Simulation summary

- YSH [No. 194]: GGA-PBEsol mass per unit volume 4.630 g cm⁻³, ⟨d_NN⟩ 2.372 Å, cell length a 3.721 Å, lattice constant c 7.297 Å, mean bond length between the Y site and its 3 nearest neighbours 2.148 Å
- RhPdZnGa intermetallic [No. 216]: r²SCAN mass per unit volume 10.43 g cm⁻³, ⟨d_NN⟩ 2.611 Å, cell length a 6.031 Å, mean bond length between the Rh site and its 8 nearest neighbours 2.611 Å